First-principles data

| crystal | symmetry | theory | result |
|---|---|---|---|
| BaSr6Ca5 | Immm | r2SCAN | mean Bader basin volume (Ba) 48.6 Å³; mean Bader basin volume (Sr) 38.8 Å³; mean Bader basin volume (Ca) 67.6 Å³ |
| C₁₂H₁₀CuN₂O₆ | Cc, No. 9 | r²SCAN+rVV10 | mean field temperature 86 K; Curie Weiss temperature -86 K; magnon bandwidth 44 meV; fastest magnon speed 41 km/s |
| Pd5 Sc1 Se1 | P4/mmm, No. 123 | r2SCAN | states at the Fermi level 0.52 per eV per atom |
| Au1 Br5 La4 | C2/m, No. 12 | r²SCAN+rVV10 | reflectance (450 nm) 16 %; reflectance (550 nm) 15 %; reflectance (633 nm) 28 %; reflectance (650 nm) 29 % |